First-principles data

Q: What does r2SCAN+rVV10 give for the band of the O-H stretch of weakly hydrogen-bonded OH bonded to Si (one mode per cell) at the reacting site before the step Ge-O-H* + Hf(NMe2)4 → Ge-O-Hf(NMe2)3* + HNMe2 (earlier: GeCl4 binds at O-H and loses Cl as HCl, then H2O replaces the grafted group's Cl with OH, releasing HCl (three times)) on α-cristobalite SiO2(101) with 4.9 single silanols per nm² (1.6 nm² cell) (remark: not checked against measurements)?
A: The IR intensity per cell with the field normal to the surface is 2.8 km/mol.